First-principles data

At the r2SCAN meta-GGA level, BaSrV₄N₈ (P-31m) shows a compression modulus of 95 GPa. At the r2SCAN meta-GGA level, Ac₅Si₄ (P6/mmm) shows a formation enthalpy of -0.6 eV/atom.